First-principles data

| crystal | system | functional | remark | transition-state energy relative to that on the clean surface, both referenced to the gas phase [eV] |
|---|---|---|---|---|
| the reaction Mo(acac)3* → Mo(CH3C(O)CC(CH3)O)(acac)2* + H* on Mo(110) precovered with 14.3 Al per nm² | 1.75 nm² cell, acac: acetylacetonate | r2SCAN+rVV10//rev-vdW-DF2 | the same calculation in rev-vdW-DF2 missed its lab check on clean surfaces' barriers; the clean surface was searched harder than the layer; it binds differently on the clean surface | 5.27 |
| reaction Ru(CH2CHCHCH2)(PhEt)* → Ru(cyclo[C(CH2CH2)CHCHCHCHCH])(CH2CHCHCH2)* + H* on Ru(10-15) precovered with 11.8 H per nm² | 1.69 nm² cell, PhEt: ethylbenzene | optB88-vdW//rev-vdW-DF2 | the same calculation in rev-vdW-DF2 missed its lab check on clean surfaces' barriers; it binds differently on the clean surface | 1.96 |
| H abstraction from HCOOH* forming HCOO* and H* on Ir(211) functionalized with 1.6 acac per nm² | 1.82 nm² cell, acac: acetylacetonate | r2SCAN+rVV10//rev-vdW-DF2 | the same calculation in rev-vdW-DF2 missed its lab check on clean surfaces' barriers; the layer has a lower arrangement that the search missed; counts from the reactant's rearranged layer; the top may be too high, as its layer is in a higher form than the reactant's; the search may have missed a lower arrangement of the layer; the clean surface's cell may differ in width | 0.20 |
| reaction CH₃CH₂OH* → CH₂CH₂OH* + H* on Rh(111) precovered with 1.3 hfac per nm² | 1.57 nm² cell, hfac: hexafluoroacetylacetonate | optB88-vdW//rev-vdW-DF2 | the same calculation in rev-vdW-DF2 missed its lab check on clean surfaces' barriers; the clean surface's cell may differ in width | -0.47 |